Compound	Case	Functional	Mean q_B(La) [e]	Mean q_B(Hf) [e]	Mean q_B(Zr) [e]	Mean q_B(O) [e]
polar orthorhombic (Pca21) Hf₀.₅Zr₀.₅O₂ with La on 12.5% of the cation sites and compensating vacancies on 3.12% of the O sites	ε_xx = ε_yy = 0% referred to the polar phase's (001) plane, this phase's own lowest-energy orientation, one SQS realization, Hf₁₄Zr₁₄La₄O₆₂	r2SCAN+rVV10	2.15	2.72	2.67	-1.36